Crystal  Space group  Theory  Remark  Energy relative to the composition-weighted average of BaIBr and SrIBr in their Pnma forms [meV/atom]
ordered Ba0.75Sr0.25IBr  Pm, monoclinic  r2SCAN+D3(BJ)  doubtful: it includes the strain energy of another functional's geometry  3.694